According to AMSET without the carriers' screening of phonons (r2SCAN's bands fitted to HSE06's, without spin-orbit coupling), chalcopyrite-ordered In$_{0.5}$Ga$_{0.5}$As (temperature: 300, bands: hse06, carriers: holes, doping: 19) has a rate at which polar phonons scatter holes in the pure crystal at 300 K of 18.1 per ps and a Seebeck coefficient with 10¹⁹ holes per cm³ at 300 K by AMSET of 330 μV/K. According to AMSET without the carriers' screening of phonons (r2SCAN's bands fitted to HSE06's, with spin-orbit coupling), ordered In$_{0.5}$Ga$_{0.5}$N (space group I-42d) (temperature: 300, bands: hse06, carriers: holes, doping: 19) has a rate at which polar phonons scatter holes in the pure crystal at 300 K of 13.7 per ps and a Seebeck coefficient with 10¹⁹ holes per cm³ at 300 K by AMSET of 365 μV/K. According to AMSET without the carriers' screening of phonons (r2SCAN's bands fitted to HSE06's, with spin-orbit coupling), half-Heusler CoTiAs (temperature: 300, bands: hse06, carriers: holes, doping: 19) has a rate at which polar phonons scatter holes in the pure crystal at 300 K of 18.5 per ps, a Seebeck coefficient with 10¹⁹ holes per cm³ at 300 K by AMSET of 400 μV/K and a ratio of the best axis's peak power factor with holes at 300 K by AMSET to the worst axis's at that doping of 1.0.